Calculated properties

rev-vdW-DF2 predicts that SiH₄ adsorbate on tetragonal MoSi₂(112) (Si termination) precovered with C₆H₆ at 1.8 nm⁻² (1.65 nm² cell) has a Si-H bond length within the adsorbate of 1.49 Å.